crystal  symmetry  case  method  remark  result
hexagonal LaZnGa  P6₃/mmc, hexagonal  -  GGA-PBEsol  -  mass density 6.76 g cm⁻³; DOS at the Fermi level 0.62 per eV per atom
Pd(111) (ε = +1%, T = 150 °C)  -  -  RPBE adsorption energies and vibrations in a desorption rate by detailed balance  -  desorption temp. 506 K
InP–25% GaP solid solution with 10^19.25 cm⁻³ Mg doping, grown at 725 °C (anion share 1)  -  -  VASP (PBEsol with hybrid band edges)  -  common logarithm of the number of holes per cubic centimeter 17.77; acceptor level E_A 0.0346 eV; log₁₀ of the charge carried by compensating defects in e per cm³ 18.83; dopant supersaturation 0.626 eV
trigonal Ni₂GaAlSi  P3m1, trigonal  -  r2SCAN meta-GGA  -  volume per atom 12.9 A^3/atom
cubic TiPt₂Zn  Fm-3m, cubic  neutral Va_Zn defect  r2SCAN meta-GGA  -  net moment change per monovacancy (ΔM_vac) 0.00 μB
Mg2PoSe  I-42d  Li on Mg's site  the study of a defect (r2SCAN+rVV10, against HSE06's band edges, with one trapped carrier's self-interaction removed)  -  defect formation energy at mid-gap under the most favorable growth conditions 0.68 eV
hexagonal Ta₅Ga₃  P6₃/mcm, hexagonal  -  r2SCAN meta-GGA  the magnetic order is undecided  maximum local moment m_max 0.06 μB; magnetic polarization J 0.03 T; magnitude of the spin polarisation P at the Fermi energy 15 %; energy of the lowest non-ferromagnetic order relative to the ferromagnetic state 0.0 meV per magnetic atom
GaN: GaN with 1 Si added and 2 Ga removed, in charge state −2, structure bf1947  -  -  Ours   (PBEsol)  -  energy difference ΔE with respect to the starting configuration -0.56 eV
tetragonal Rb₂CaMgCl₆  I4/m, tetragonal  gap: HSE06, wavelength: 589, thickness: 500  r2SCAN meta-GGA  -  computed Kane parameter E_p for the transition across the lowest direct bandgap 0.00 eV
rhombohedral CaSm₂CF₄  R-3m, rhombohedral  -  r2SCAN meta-GGA  -  area-averaged γ of the equilibrium crystal shape (ECS) 0.59 J/m²; fraction of the Wulff shape covered by the predominant {hkl} family 57 %; flatness of the crystal's equilibrium form 1.83; elongation of the Wulff shape 1; equilibrium morphology sphericity 0.80; formation energy E_f of 5 nm NPs -3.148 eV per atom
hBN with C on B(-2,0) B(0,0) N(-1,-1) N(0,-1)  -  -  r2SCAN Berry phase and orbital centroids  -  Δμ 21.0 D
monoclinic Sc₂Hf  C2/m, monoclinic  -  r2SCAN meta-GGA  -  volume per atom 23.8 A^3/atom